Simulation summary

Compound	System	Theory	Remark	Result
H interstitial in amorphous InGaZnO₄ (cooling rate 3 K/ps)	sample #1, 168 atoms	HISS + transition-state theory with r2SCAN prefactors	a learned potential made the glass; the activation energy is too high, to judge by measurements; corrected for the glass's own relaxation	log D (base 10, D in cm²/s) for the +1 charge state at 100 °C -20.2; log D (base 10, D in cm²/s) for the +1 charge state at 200 °C -16.2; log D (base 10, D in cm²/s) for the +1 charge state at 300 °C -13.5; log D (base 10, D in cm²/s) for the +1 charge state at 400 °C -11.6
O-site vacancy in 1:5 In:Ga amorphous oxide (cation atomic ratio)	sample #1, 180 atoms	HSE06 (relaxed in HSE06) + transition-state theory with r2SCAN prefactors	a learned potential made the glass; not checked against measurements	log D (base 10, D in cm²/s) for the +2 charge state at 100 °C -23.2; log D (base 10, D in cm²/s) for the +2 charge state at 200 °C -18.7; log D (base 10, D in cm²/s) for the +2 charge state at 300 °C -15.7; log D (base 10, D in cm²/s) for the +2 charge state at 400 °C -13.6
V_O in a-In-Ga-Zn-O (In:Ga:Zn = 1:4:1)	sample #2, 174 atoms	r2SCAN + transition-state theory	a learned potential made the glass; not checked against measurements	log D (base 10, D in cm²/s) for the +2 charge state at 100 °C -16.6; log D (base 10, D in cm²/s) for the +2 charge state at 200 °C -13.5; log D (base 10, D in cm²/s) for the +2 charge state at 300 °C -11.5; log D (base 10, D in cm²/s) for the +2 charge state at 400 °C -10.1
hydrogen interstitial (H_i) in amorphous Ga₂O₃	sample #3, 180 atoms	r2SCAN + transition-state theory	a learned potential made the glass; the activation energy is too high, to judge by measurements	log D (base 10, D in cm²/s) for the +1 charge state at 100 °C -17.6; log D (base 10, D in cm²/s) for the +1 charge state at 200 °C -14.1; log D (base 10, D in cm²/s) for the +1 charge state at 300 °C -11.9; log D (base 10, D in cm²/s) for the +1 charge state at 400 °C -10.4
O-site vacancy in 1:3 In:Zn amorphous oxide (cation atomic ratio)	sample #3, 153 atoms	DD-PBE0 + transition-state theory with r2SCAN prefactors	a learned potential made the glass; not checked against measurements; the highest saddle's energy is only estimated	log D (base 10, D in cm²/s) for the +2 charge state at 100 °C -23.7; log D (base 10, D in cm²/s) for the +2 charge state at 200 °C -19.0; log D (base 10, D in cm²/s) for the +2 charge state at 300 °C -15.9; log D (base 10, D in cm²/s) for the +2 charge state at 400 °C -13.7
hydrogen interstitial defect in amorphous In-Ga-Zn oxide of metal composition In:Ga:Zn = 4:1:1	sample #2, 174 atoms	HSE06 (relaxed in HSE06) + transition-state theory with r2SCAN prefactors	a learned potential made the glass; the activation energy is too high, to judge by measurements	log D (base 10, D in cm²/s) for the +1 charge state at 100 °C -18.4; log D (base 10, D in cm²/s) for the +1 charge state at 200 °C -14.9; log D (base 10, D in cm²/s) for the +1 charge state at 300 °C -12.6; log D (base 10, D in cm²/s) for the +1 charge state at 400 °C -11.0
an O vacancy in amorphous In-Ga-Zn oxide (In:Ga:Zn = 1:3:6)	154-atom sample no. 1	r2SCAN + transition-state theory	a learned potential made the glass; not checked against measurements	log D (base 10, D in cm²/s) for the +2 charge state at 100 °C -20.7; log D (base 10, D in cm²/s) for the +2 charge state at 200 °C -16.4; log D (base 10, D in cm²/s) for the +2 charge state at 300 °C -13.7; log D (base 10, D in cm²/s) for the +2 charge state at 400 °C -11.8